Calculated properties

Crystal, Case, Method, Restoring force on the AlF group at t = 86.9 fs [eV/Å], Restoring force on the AlF group at t = 116.44 fs [eV/Å]
"AlN(10-10):F,H (F on each top Al, H on each top N)", "recoil ejection of AlF from the surface, 14.74 eV of recoil energy imparted along the outward normal to the entire AlF moiety, attached via 3 Al–N bonds with its Al lying 1.56 Å beneath the topmost atom, 0.93 nm² simulation cell, 0 K, single run", r2SCAN molecular dynamics, 0.52, 0.17